First-principles data

Task: estimate the HSE06 with spin–orbit coupling result for GaN/Al<sub>0.8125</sub>In<sub>0.1875</sub>N on a (0001) GaN substrate.
Answer: conduction band offset (Al0.8125In0.1875N relative to GaN) 0.309 eV and calculated bandgap of GaN 3.22 eV

Q: What does r2SCAN+rVV10 with HSE06 band edges give for the cubic Ag (111)/tetragonal ZrGeO<sub>4</sub> (001) interface (remark: this method failed a lab check: a barrier's change between two metals on one substrate)?
A: The electron barrier height is 1.15 eV and the hole barrier height is 4.67 eV.

Task: estimate the DFT-r2SCAN result for a film of CoSi<sub>2</sub> on CdS (10-10).
Answer: interface energy E<sub>int</sub> 1.67 J m⁻²

Task: estimate the r2SCAN+rVV10 result for trigonal MgCl<sub>2</sub> (0001) on top of tetragonal NiF<sub>2</sub> (100).
Answer: ideal work of separation 0.202 J m⁻², minimum interfacial distance 3.05 Å and interface dipole barrier -0.236 eV

Task: estimate the r2SCAN+rVV10 with HSE06 band edges result for a bilayer with WTeS on top of PtSeS.
Answer: conduction band offset (WTeS relative to PtSeS) 0.214 eV

Task: estimate the r2SCAN+rVV10 result for cubic Pt (110) on top of orthorhombic Ge<sub>2</sub>ON<sub>2</sub> (110) (remark: this method failed a lab check: work of separation).
Answer: ideal work of separation 2.17 J m⁻²

Task: estimate the r2SCAN+rVV10 result for cubic ThN (111) on top of orthorhombic Cu<sub>2</sub>HgSiS<sub>4</sub> (010).
Answer: minimum interfacial distance 2.81 Å and interface dipole barrier -1.45 eV

Task: estimate the r2SCAN+rVV10 result for orthorhombic YF<sub>3</sub> (111) on top of orthorhombic RbO (011).
Answer: ideal work of separation 0.719 J m⁻², minimum interfacial distance 2.13 Å and interface dipole barrier 1.89 eV